DFT results

Calculations on the Zr3Ca2O8 (111) surface (#12) with r2SCAN yield an ionization energy of 5.94 eV.
With r2SCAN, we obtain for the calcite-type gallium orthoborate (10-14) surface an ionization energy of 7.77 eV.
With r2SCAN+rVV10, we obtain for the SnIn2CaN4 (110) surface (#31) an ionization energy of 4.27 eV.
Calculations on the (100) surface of Lu2O(CO3)2 (P42/m) with r2SCAN+rVV10 yield an ionization energy of 7.40 eV.
Calculations on the HgCa3Ba8Se4O24 (100) surface (#221) with r2SCAN yield an ionization energy of 4.76 eV.
Calculations on the GaZn3S4Cl (010) surface (#36) with r2SCAN+rVV10 yield an ionization energy of 7.71 eV.
Calculations on the (10-11) surface of Cr2WO6 (P-31m) with r2SCAN yield an ionization energy of 5.99 eV.
Calculations on the HgBaS2 (112) surface (#140) with r2SCAN+rVV10 yield an ionization energy of 5.41 eV.
With r2SCAN, we obtain for the (0001) surface of Li8HfO6 (R-3) an ionization energy of 4.01 eV.
Calculations on the NbKTe2 (11-20) surface (#194) with r2SCAN yield an ionization energy of 3.64 eV.
Calculations on the (0001) surface plane of Ho2S3 (holmium sesquisulfide) (#167) with r2SCAN (remark: 4f levels left out) yield an ionization energy of 7.65 eV.
With r2SCAN+rVV10, we obtain for the germanium(IV) sulfide-II (110) surface an ionization energy of 6.19 eV.
With r2SCAN, we obtain for the MgBi2S4 (001) surface (#12) an ionization energy of 5.62 eV.
Calculations on the Ga3ScO6 (100) surface (#2) with r2SCAN yield an ionization energy of 6.91 eV.
With r2SCAN+rVV10, we obtain for the InKTe2 (10-14) surface (#166) an ionization energy of 4.69 eV.
Calculations on the (102) surface of TiTaN3 (Cmcm) with PBEsol yield an ionization energy of 5.01 eV.
Calculations on the In2CaSe4 (011) surface (#66) with r2SCAN+rVV10 yield an ionization energy of 6.37 eV.
With r2SCAN+rVV10, we obtain for the GaBeAsTe (11-20) surface (#160) an ionization energy of 5.33 eV.
Calculations on the La2CuSe4O12 (100) surface (#14) with r2SCAN+U+rVV10 yield an ionization energy of 6.71 eV.
With r2SCAN, we obtain for the fluorite hafnium dioxide (111) surface an ionization energy of 7.16 eV.
Calculations on the (11-23) surface of Cu2CdGe3S8 (R-3m) with r2SCAN yield an ionization energy of 5.34 eV.
With r2SCAN+rVV10, we obtain for the PbSr3Se4 (100) surface (#139) an ionization energy of 4.33 eV.
With r2SCAN+rVV10, we obtain for the (0001) surface of BaSn2As2 (R-3m) an ionization energy of 4.11 eV.
With r2SCAN, we obtain for the (010) surface plane of LaC6N9 (lanthanum dicyanamide) (#63) an ionization energy of 6.97 eV.
With r2SCAN, we obtain for the Hf3Pb7O20 (510) surface (#13) an ionization energy of 7.28 eV.
Calculations on the GaTlI4 (011) surface (#14) with r2SCAN+rVV10 yield an ionization energy of 6.56 eV.
Calculations on the cristobalite-like germanium(IV) selenide (110) surface (#122) with r2SCAN+rVV10 yield an ionization energy of 5.96 eV.
With r2SCAN, we obtain for the Cu2La2BaO7 (101) surface (#139) an ionization energy of 3.65 eV.
Calculations on the TaLi3Te4 (100) surface (#215) with r2SCAN+rVV10 yield an ionization energy of 4.58 eV.
Calculations on the CuLiSi2B12 (010) surface (#7) with r2SCAN yield an ionization energy of 5.03 eV.
With r2SCAN+rVV10, we obtain for the (001) surface plane of InBF4 (indium(I) tetrafluoroborate) (#62) an ionization energy of 6.87 eV.
Calculations on the Al7As5S3 (010) surface (#26) with r2SCAN+rVV10 yield an ionization energy of 6.07 eV.